Calculated properties

Fe2Co4Si3Ge [Pmm2, orthorhombic]
functional: OFR2
remark: doubtful: it includes the strain energy of another functional's geometry
E_mix (ref. FeCo2Ge2 and FeCo2Si2, both Pmma): 9.336 meV per atom